Calculated properties

## rhombohedral MnCr3Hf2 (space group R-3m, no. 166), uniaxial [11-20] strain of +3.6%
r2SCAN+rVV10 results
density of states within about 0.2 eV of the Fermi energy: 0.591 states/eV per atom
strain energy per atom: 12.05 meV/atom
longitudinal stress in uniaxial tension (+) or compression (−): 7.512 GPa

## monoclinic Zr3HfSc (space group Cm, no. 8), (001) in-plane biaxial strain of +2.4%
PET-OMat-S (machine-learned potential) results
lowest zone-center optical phonon frequency (negative if imaginary): 80.01 1/cm

## tetragonal NiMgO2 (space group I41/amd, no. 141)
DFT-r2SCAN results
remark: not the ground state; without LO-TO splitting
top zone-centre optical mode: 508 1/cm

## orthorhombic In2S2BrI (space group Pmm2, no. 25)
PET-OMat-S+D3(BJ) (machine-learned potential) results
incompressibility: 25 GPa

## BTeF (space group P3m1)
DFT (LDA) results
remark: doubtful
me*: 0.37 m₀

## tetragonal Ag2MgSiSe4 (space group I-4, no. 82), at the lattice parameters of MgAg2SiS4
r2SCAN+rVV10 results
calculated bandgap energy: 2.1 eV

## trigonal Hg2Mg2SSe3 (space group P3m1, no. 156), (10-10) in-plane biaxial strain of -1%
DFT-HSE06 results
calculated minimum direct energy gap: 0.943 eV
strain energy per atom: 1.242 meV/atom
average in-plane stress (tensile positive): -0.734 GPa

## monoclinic CuScCaTe3 (space group P21/m, no. 11)
PET-OMat-S (machine-learned potential) results
heat of formation: -1.1 eV atom⁻¹